First-principles data

PBEsol on HSE06 geometries run on SiO2 layer on the 4H-SiC(1-100) surface, Si on C's site (charge +1; spin moment 1 μB; 0.3 Å into the amorphous SiO2 from the interface; nearest its centre are Si at 0.0 Å, O at 1.6 Å and Si at 2.2 Å) in a stack (remark: atoms' shifts narrowly missed their lab check; one small model of the interface) finished: defect-induced initial-state C 1s binding-energy shift for one atom 3.4 Å from the defect center (higher-valued of 2 site types at that distance) = 0.64 eV, initial-state C 1s BE with the defect minus that without it, for one atom 3.6 Å from the defect center = 0.70 eV